Calculated properties

## ordered W0.5Mo0.5S0.75Se1.25 (P3m1), -0.75% biaxial strain in the (0001) plane
PBE+D3(BJ) results
hole effective mass (harmonic mean over directions): 1.113 m0
E_strain: 1.757 meV atom⁻¹
mean biaxial stress (tension positive): -1.885 GPa

## B20 NiSi, +1% biaxial strain in the (001) plane
PET-OMat-S (machine-learned potential) results
E_strain: 1.015 meV atom⁻¹
mean biaxial stress (tension positive): 1.505 GPa

## CsNC (Amm2)
HSE03 results
calculated minimum direct energy gap: 6.498 eV

## MoW3S6Se2 (Cm), -0.8% uniaxial strain along [001]
rev-vdW-DF2 results
hole effective mass (harmonic mean over directions): 0.710 m0